NaF2 (space group Immm); r2SCAN shifted to the HSE06 gap; Abbe number (ν_d): 9.2
Mn3Pt4Au (space group Pmmm); r2SCAN; electric field gradient V_zz at Au: 8.12 ×10²¹ V/m²; Au-site field-gradient asymmetry parameter: 0.55; modulus of the gold nuclear quadrupole coupling e²Qq/h: 107 MHz; highest NQR transition frequency for Au: 56.3 MHz
PbVO2(SeO3)F (space group Pbca), on the r2SCAN structure; G0W0@r2SCAN, plus r2SCAN's shift by spin-orbit coupling; calculated minimum direct energy gap: 4.65 eV
Mg3VO4 (space group P2/c); r2SCAN + SOC; magnetocrystalline anisotropy energy per unit volume: 0.0090 MJ/m³; magnetic anisotropy energy (MAE): 0.0043 meV per magnetic atom
SbTe (space group P-3m1); HSE06 + SOC; conductivity-to-relaxation-time ratio (undoped, c direction, 300 K): 1.7 ×10¹⁸ per Ω m s; conductivity-to-relaxation-time ratio (undoped, c direction, 600 K): 1.9 ×10¹⁸ per Ω m s
C15H14AuCl2NS2 (space group C2/c); r2SCAN+rVV10; modulus of the gold nuclear quadrupole coupling e²Qq/h: 119 MHz; highest NQR transition frequency for Au: 60.3 MHz
InV4Se8 (space group F-43m); r2SCAN + SOC; magnetocrystalline anisotropy energy per unit volume: -0.52 MJ/m³; magnetic anisotropy energy (MAE): -0.23 meV per magnetic atom
aluminium nitride (space group P42/mnm), Ti-for-Al substitution, in the growth that favours it most; r2SCAN with HSE06 band edges; formation energy ΔE_f with the Fermi level at the center of the bandgap: 0.91 eV
SbN2F5 (space group Immm), hole transport; HSE06 + SOC (remark: The holes are so heavy that they may hop rather than move in bands, which the calculation assumes); maximum PF/τ at 300 K: 15 ×10¹⁰ W/(m K² s); maximum PF/τ at 600 K: 12 ×10¹⁰ W/(m K² s); maximum PF/τ at 900 K: 9.8 ×10¹⁰ W/(m K² s)
Sc6FeBi2 (space group P-62m); r2SCAN + SOC; magnetocrystalline anisotropy energy per unit volume: 0.22 MJ/m³; magnetic anisotropy energy (MAE): 0.29 meV per magnetic atom
FeCu6Zn5 (space group Cmmm); r2SCAN + SOC; orbital moment μ_L of Fe for b-axis magnetisation: 0.054 μ_B; μ_orb of Fe (spins ∥ c): 0.055 μ_B
RbMnW2O8 (space group C2/m); r2SCAN + SOC; μ_orb of Mn (spins ∥ [1 0 −0.88]): -0.046 μ_B; Mn orbital moment for magnetization along [1 −1 2]: -0.015 μ_B
C4H8Cl3MnN (space group Cmc21); r2SCAN; Curie-Weiss temperature θ_CW: -107 K
WTe2 (space group P-6m2); r2SCAN+rVV10 shifted to the HSE06 gap; direct absorption edge (α = 10 μm⁻¹): 1.96 eV
ScSb3S6 (space group P21/m), holes; r2SCAN + SOC (remark: The undoped crystal's own electrons and holes change the coefficient by 10 μV/K or more up to 10¹⁸ per cm³ at 900 K, and the second set's often at heavier doping and lower temperature too. Those values hang on the gap, and on giving electrons and holes the same relaxation time. r2SCAN usually makes a gap too narrow. HSE06 gives these bands a gap of 1.38 eV); 300 K Seebeck coefficient when doped to 1e+21 carriers per cubic centimeter: 8 uV/K
KNaBiCl6 (space group P312); r2SCAN+rVV10; magnetic moment per atom: 0.00 μB/atom